First-principles data

Compound & Case & Method & Remark & Result \\
\hline
amorphous In2O3 & In atom (bonded to 6 O at 2.11 to 2.39 Å), defect-free, quenched sample 5 & r²SCAN & such values missed their lab check, which had only other elements; a learned potential made the glass & ¹¹⁵In quadrupolar coupling constant C_Q -112 MHz; EFG asymmetry parameter η 0.45 \\
amorphous mixed oxide of indium, gallium and zinc in the atomic proportions 2:1:2 & In atom (bonded to 5 O; to 6 O without the defect; 2.62 Å from the defect) at an O vacancy (charge 0; the missing O was bonded to 3 In and 1 Zn; nearest metals In at 1.7 Å, Zn at 1.8 Å, In at 2.1 Å, In at 2.6 Å and Zn at 3.5 Å) & LAK on r²SCAN geometries & such values missed their lab check, which had only other elements; a learned potential made the glass & ¹¹⁵In quadrupolar coupling constant C_Q 172 MHz \\
amorphous indium zinc oxide with an atomic In:Zn ratio of 5:1 & In atom (bonded to 5 O; 3.15 Å from the defect) at an O vacancy with one H 3.7 Å away (charge -1; as H on metal; the missing O was bonded to 3 In; the metals nearest to the vacant site are In at 1.9 Å, In at 2.0 Å, In at 2.4 Å, In at 2.7 Å and Zn at 4.0 Å) & r²SCAN & such values missed their lab check, which had only other elements; a learned potential made the glass; the structure isn't a minimum in HSE06; it may ionize in a larger cell; metals trap two of the electrons, and in HSE06 such forms are almost never as stable as charge +1 & ¹¹⁵In quadrupolar coupling constant C_Q 316 MHz; EFG asymmetry parameter η 0.82 \\
amorphous mixed oxide of indium, gallium and zinc in the atomic proportions 4:1:1 & In atom (bonded to 6 O; 3.94 Å from the defect) at interstitial H (charge -1; as H on metal; nearest metals Ga at 1.6 Å, In at 2.8 Å, In at 3.1 Å, In at 3.3 Å and Ga at 3.3 Å) & LAK on r²SCAN geometries & such values missed their lab check, which had only other elements; a learned potential made the glass; usually not the lowest form at this charge & ¹¹⁵In quadrupolar coupling constant C_Q -159 MHz \\
amorphous indium zinc oxide with an atomic In:Zn ratio of 1:1 & In atom (with a share of the trapped electrons; neighbours O at 2.12, 2.23, 2.36 and 2.39 Å; nearest metal Zn at 2.63 Å; 1.79 Å from the defect) at an O vacancy with one H 4.1 Å away (charge -1; as H on metal; the missing O was bonded to 2 In and 2 Zn; the metals nearest to the vacant site are Zn at 1.6 Å, In at 1.8 Å, In at 2.5 Å, In at 3.1 Å and Zn at 3.3 Å) & HSE06 on r²SCAN geometries & such values missed their lab check, which had only other elements; a learned potential made the glass; metals trap two of the electrons, and in HSE06 such forms are almost never as stable as charge +1 & ¹¹⁵In quadrupolar coupling constant C_Q -340 MHz; EFG asymmetry parameter η 0.53 \\
amorphous In-Ga-Zn oxide (In:Ga:Zn = 1:2:1) & In atom (bonded to 5 O at 2.04 to 2.20 Å), defect-free, quenched sample 8 & r²SCAN & such values missed their lab check, which had only other elements; a learned potential made the glass & ¹¹⁵In quadrupolar coupling constant C_Q -291 MHz; EFG asymmetry parameter η 0.62 \\
amorphous mixed oxide of indium, gallium and zinc in the atomic proportions 5:1:3 & In atom (bonded to 4 O; 3.31 Å from the defect) at interstitial H (charge -1; as a hydroxyl; nearest metals Zn at 2.5 Å, Zn at 2.8 Å, In at 2.8 Å, In at 2.8 Å and Zn at 2.8 Å) & LAK on r²SCAN geometries & such values missed their lab check, which had only other elements; a learned potential made the glass; it may ionize in a larger cell; metals trap two of the electrons, and in HSE06 such forms are almost never as stable as charge +1; includes a lasting rearrangement of the glass & ¹¹⁵In quadrupolar coupling constant C_Q 200 MHz \\
amorphous In-Ga oxide (In:Ga = 2:1) & In atom (bonded to 5 O and 1 H; to 6 O without the defect; 1.92 Å from the defect) at an O vacancy holding one H (charge -1; as H on metal; the missing O was bonded to 2 In and 1 Ga; nearest metals In at 1.9 Å, In at 2.0 Å, Ga at 2.8 Å, In at 3.4 Å and In at 3.4 Å) & HSE06 on r²SCAN geometries & such values missed their lab check, which had only other elements; a learned potential made the glass; it may ionize in a larger cell; metals trap two of the electrons, and in HSE06 such forms are almost never as stable as charge +1; includes a lasting rearrangement of the glass & ¹¹⁵In quadrupolar coupling constant C_Q -189 MHz \\
amorphous mixed oxide of indium, gallium and zinc in the atomic proportions 2:1:1 & In atom (bonded to 5 O; to 6 O without the defect; 2.35 Å from the defect) at an O vacancy (charge 0; the missing O was bonded to 2 In, 1 Ga and 1 Zn; nearest metals Ga at 2.2 Å, Zn at 2.2 Å, In at 2.3 Å, In at 2.6 Å and In at 3.0 Å) & HSE06 on r²SCAN geometries & such values missed their lab check, which had only other elements; a learned potential made the glass; includes a lasting rearrangement of the glass & ¹¹⁵In quadrupolar coupling constant C_Q 171 MHz \\
amorphous mixed oxide of indium, gallium and zinc in the atomic proportions 3:2:1 & In atom (bonded to 6 O and 1 H; to 6 O without the defect; 2.32 Å from the defect) at interstitial H (charge -1; as H on metal; nearest metals Ga at 1.5 Å, In at 2.3 Å, Ga at 3.4 Å, Ga at 3.7 Å and Zn at 3.8 Å) & HSE06 on r²SCAN geometries & such values missed their lab check, which had only other elements; a learned potential made the glass; usually not the lowest form at this charge; includes a lasting rearrangement of the glass; the sign means little, as η is near 1 & ¹¹⁵In quadrupolar coupling constant C_Q -159 MHz \\
amorphous indium gallium oxide with an atomic In:Ga ratio of 3:1 & In atom (bonded to 5 O; 3.99 Å from the defect) at interstitial H (charge -1; as H on metal; nearest metals In at 2.0 Å, In at 2.1 Å, In at 2.1 Å, In at 2.4 Å and In at 4.0 Å) & LAK on r²SCAN geometries & such values missed their lab check, which had only other elements; a learned potential made the glass; usually not the lowest form at this charge & ¹¹⁵In quadrupolar coupling constant C_Q -188 MHz \\
InGaZnO$_{4}$ quenched into the amorphous state at 3 K ps⁻¹ & In atom (bonded to 6 O; 3.49 Å from the defect) at an O vacancy holding one H (charge -1; as H on metal; the missing O was bonded to 3 Ga; nearest metals Ga at 1.7 Å, Ga at 2.0 Å, Ga at 2.2 Å, Ga at 3.0 Å and Zn at 3.3 Å) & r²SCAN & such values missed their lab check, which had only other elements; a learned potential made the glass; metals trap two of the electrons, and in HSE06 such forms are almost never as stable as charge +1 & ¹¹⁵In quadrupolar coupling constant C_Q -166 MHz; EFG asymmetry parameter η 0.79 \\
amorphous indium gallium oxide with an atomic In:Ga ratio of 1:1 & In atom (with a share of the trapped electrons; neighbours O at 2.05, 2.10 and 2.13 Å; nearest metal In at 2.75 Å; 1.56 Å from the defect) at an O vacancy with one H 2.5 Å away (charge -1; as H on metal; the missing O was bonded to 3 In; the metals nearest to the vacant site are In at 1.6 Å, In at 1.9 Å, In at 2.2 Å, Ga at 3.2 Å and In at 3.5 Å) & r²SCAN & such values missed their lab check, which had only other elements; a learned potential made the glass; metals trap two of the electrons, and in HSE06 such forms are almost never as stable as charge +1 & ¹¹⁵In quadrupolar coupling constant C_Q -258 MHz; EFG asymmetry parameter η 0.59 \\
amorphous In-Ga-Zn oxide (In:Ga:Zn = 2:1:3) & In atom (bonded to 6 O; 3.69 Å from the defect) at an O vacancy holding two H (charge 0; as two H on metals; the missing O was bonded to 3 In and 1 Zn; nearest metals In at 2.0 Å, In at 2.1 Å, Zn at 2.5 Å, In at 2.6 Å and Zn at 3.2 Å) & LAK on r²SCAN geometries & such values missed their lab check, which had only other elements; a learned potential made the glass; the sign means little, as η is near 1 & ¹¹⁵In quadrupolar coupling constant C_Q -182 MHz \\
amorphous indium gallium oxide with an atomic In:Ga ratio of 1:5 & In atom (bonded to 4 O; to 5 O without the defect; 2.97 Å from the defect) at interstitial H (charge +1; as a hydroxyl; nearest metals Ga at 2.4 Å, Ga at 2.5 Å, Ga at 2.9 Å, In at 3.0 Å and Ga at 3.1 Å) & HSE06 on r²SCAN geometries & such values missed their lab check, which had only other elements; a learned potential made the glass; includes a lasting rearrangement of the glass & ¹¹⁵In quadrupolar coupling constant C_Q 368 MHz \\
amorphous In-Ga-Zn oxide (In:Ga:Zn = 10:1:1) & In atom (bonded to 5 O; 3.45 Å from the defect) at interstitial H (charge -1; as a hydroxyl; nearest metals In at 2.6 Å, In at 2.6 Å, In at 2.7 Å, In at 2.8 Å and In at 3.1 Å) & HSE06 on r²SCAN geometries & such values missed their lab check, which had only other elements; a learned potential made the glass; it may ionize in a larger cell; metals trap two of the electrons, and in HSE06 such forms are almost never as stable as charge +1 & ¹¹⁵In quadrupolar coupling constant C_Q 261 MHz \\
amorphous indium zinc oxide with an atomic In:Zn ratio of 2:1 & In atom (bonded to 5 O at 2.11 to 2.30 Å), defect-free, quenched sample 3 & r²SCAN & such values missed their lab check, which had only other elements; a learned potential made the glass & ¹¹⁵In quadrupolar coupling constant C_Q -67 MHz; EFG asymmetry parameter η 0.80 \\
amorphous indium zinc oxide with an atomic In:Zn ratio of 1:2 & In atom (bonded to 5 O; 3.63 Å from the defect) at an O vacancy holding one H (charge +1; as H on metal; the missing O was bonded to 2 In and 2 Zn; nearest metals Zn at 2.0 Å, In at 2.1 Å, Zn at 2.1 Å, In at 2.5 Å and Zn at 2.9 Å) & r²SCAN & such values missed their lab check, which had only other elements; a learned potential made the glass & ¹¹⁵In quadrupolar coupling constant C_Q -216 MHz; EFG asymmetry parameter η 0.78 \\
amorphous mixed oxide of indium, gallium and zinc in the atomic proportions 2:3:1 & In atom (bonded to 5 O; 2.65 Å from the defect) at interstitial H (charge -1; as a hydroxyl; nearest metals Ga at 2.5 Å, In at 2.7 Å, In at 2.8 Å, In at 3.0 Å and Ga at 3.0 Å) & HSE06 on r²SCAN geometries & such values missed their lab check, which had only other elements; a learned potential made the glass; it may ionize in a larger cell; metals trap two of the electrons, and in HSE06 such forms are almost never as stable as charge +1; the sign means little, as η is near 1 & ¹¹⁵In quadrupolar coupling constant C_Q 207 MHz \\
amorphous In-Ga-Zn oxide (In:Ga:Zn = 5:1:6) & In atom (bonded to 5 O at 2.09 to 2.29 Å), defect-free, quenched sample 6 & r²SCAN & such values missed their lab check, which had only other elements; a learned potential made the glass & ¹¹⁵In quadrupolar coupling constant C_Q 207 MHz; EFG asymmetry parameter η 0.51 \\
amorphous mixed oxide of indium, gallium and zinc in the atomic proportions 2:2:1 & In atom (bonded to 6 O; to 5 O without the defect; 2.98 Å from the defect) at interstitial H (charge +1; as a hydroxyl; nearest metals In at 2.7 Å, Zn at 2.9 Å, In at 3.0 Å, Zn at 3.0 Å and In at 3.0 Å) & HSE06 on r²SCAN geometries & such values missed their lab check, which had only other elements; a learned potential made the glass; includes a lasting rearrangement of the glass & ¹¹⁵In quadrupolar coupling constant C_Q -195 MHz \\
amorphous indium gallium oxide with an atomic In:Ga ratio of 1:2 & In atom (with a share of the trapped electrons; neighbours O at 2.18, 2.21, 2.25 and 2.56 Å; nearest metal In at 3.06 Å; 3.71 Å from the defect) at interstitial H (charge -1; as a hydroxyl; nearest metals Ga at 2.4 Å, In at 2.8 Å, Ga at 2.9 Å, Ga at 3.1 Å and Ga at 3.4 Å) & r²SCAN & such values missed their lab check, which had only other elements; a learned potential made the glass; metals trap two of the electrons, and in HSE06 such forms are almost never as stable as charge +1 & ¹¹⁵In quadrupolar coupling constant C_Q -316 MHz; EFG asymmetry parameter η 0.55 \\
amorphous mixed oxide of indium, gallium and zinc in the atomic proportions 1:3:2 & In atom (bonded to 5 O and 1 H; to 5 O without the defect; 1.97 Å from the defect) at interstitial H (charge -1; as H on metal; nearest metals Zn at 1.8 Å, In at 2.0 Å, Zn at 2.6 Å, Ga at 2.8 Å and Ga at 2.9 Å) & r²SCAN & such values missed their lab check, which had only other elements; a learned potential made the glass; usually not the lowest form at this charge & ¹¹⁵In quadrupolar coupling constant C_Q 173 MHz; EFG asymmetry parameter η 0.59 \\
amorphous mixed oxide of indium, gallium and zinc in the atomic proportions 4:2:3 & In atom (bonded to 6 O; 3.87 Å from the defect) at an O vacancy holding one H (charge -1; as H on metal; the missing O was bonded to 1 In, 1 Ga and 2 Zn; nearest metals Zn at 1.6 Å, Ga at 1.7 Å, Zn at 2.0 Å, In at 2.6 Å and Zn at 3.2 Å) & HSE06 on r²SCAN geometries & such values missed their lab check, which had only other elements; a learned potential made the glass; it may ionize in a larger cell; metals trap two of the electrons, and in HSE06 such forms are almost never as stable as charge +1; the sign means little, as η is near 1 & ¹¹⁵In quadrupolar coupling constant C_Q -287 MHz \\
amorphous mixed oxide of indium, gallium and zinc in the atomic proportions 1:4:1 & In atom (bonded to 6 O at 2.11 to 2.26 Å), defect-free, quenched sample 5 & r²SCAN & such values missed their lab check, which had only other elements; a learned potential made the glass & ¹¹⁵In quadrupolar coupling constant C_Q -141 MHz; EFG asymmetry parameter η 0.30 \\
amorphous mixed oxide of indium, gallium and zinc in the atomic proportions 3:1:1 & In atom (bonded to 6 O at 2.09 to 2.37 Å) (the lower in coupling of 2 such), defect-free, quenched sample 6 & r²SCAN & such values missed their lab check, which had only other elements; a learned potential made the glass & ¹¹⁵In quadrupolar coupling constant C_Q 192 MHz; EFG asymmetry parameter η 0.57 \\